{"compound": "hexagonal CrIr₃", "space_group": "P6₃/mmc", "method": "DFT-r2SCAN", "largest atomic moment [μB]": 1.94, "magnetisation [T]": 0.21, "size of the spin polarisation at Fermi level [%]": 45, "lead of parallel spins over the best other order [meV per magnetic atom]": 36}